NbCuAl (I4mm, no. 107), (110) face, thickness t = 16.2 Å by HSE → WF 4.17 eV
V4GeSiN2 (P-6m2), (11-20) surface, 5.9 Å film by HSE12s (remark: doubtful: it includes the strain energy of another functional's geometry) → surface energy σ 1.92 J m-2